Task: estimate the r2SCAN+rVV10, for the best-conducting or the mean polarisation result for KNa2Li2Bi4 in I4/mmm.
Answer: first plasmon energy Ep (best-conducting or mean polarisation) 10.91 eV

Q: What does PBEsol, for the best-conducting or the mean polarisation give for LiMg2Pt2Ge2 in P-4m2, #115 (wavelength: 633, thickness: 10)?
A: The first plasmon energy Ep (best-conducting or mean polarisation) is 2.33 eV.

Task: estimate the r2SCAN+rVV10, for the best-conducting or the mean polarisation result for ScThS3 in Cmcm, #63.
Answer: first plasmon energy Ep (best-conducting or mean polarisation) 18.59 eV

Task: estimate the r2SCAN, for the best-conducting or the mean polarisation result for Sc2Rh6P in Fm-3m, #225.
Answer: first plasmon energy Ep (best-conducting or mean polarisation) 10.48 eV

Q: What does r2SCAN, for the best-conducting or the mean polarisation give for ordered AuGa0.5Al1.5 in Pn-3m, #224?
A: The first plasmon energy Ep (best-conducting or mean polarisation) is 2.11 eV.

Q: What does PBEsol, for the best-conducting or the mean polarisation give for Sr3RhSi in P4/nmm (wavelength: 633, thickness: 10) (remark: above a zero of ε1 at 5.02 eV that is too damped to count)?
A: The first plasmon energy Ep (best-conducting or mean polarisation) is 7.34 eV.

Q: What does r2SCAN+rVV10, for the best-conducting or the mean polarisation give for HgTaS2 in P63/mmc, #194?
A: The first plasmon energy Ep (best-conducting or mean polarisation) is 1.20 eV.

Task: estimate the r2SCAN, for the best-conducting or the mean polarisation result for 1T-PdTe2.
Answer: first plasmon energy Ep (best-conducting or mean polarisation) 18.32 eV

Task: estimate the r2SCAN, for the best-conducting or the mean polarisation result for Ni5Te4 in Pmm2, #25 (wavelength: 633, thickness: 10) (remark: above a zero of ε1 at 3.15 eV that is too damped to count).
Answer: first plasmon energy Ep (best-conducting or mean polarisation) 17.49 eV

Task: estimate the r2SCAN+rVV10, for the best-conducting or the mean polarisation result for BiSbTe in P4/nmm, #129 (remark: above a zero of ε1 at 0.53 eV that is too damped to count).
Answer: first plasmon energy Ep (best-conducting or mean polarisation) 15.97 eV

Q: What does r2SCAN, for the best-conducting or the mean polarisation give for BaPtSi in P213, #198 (remark: above a zero of ε1 at 0.51 eV that is too damped to count)?
A: The first plasmon energy Ep (best-conducting or mean polarisation) is 12.31 eV.

Task: estimate the PBEsol, for the best-conducting or the mean polarisation result for Ti4CNF4 in P2/m, #10 (wavelength: 633, thickness: 10).
Answer: first plasmon energy Ep (best-conducting or mean polarisation) 3.16 eV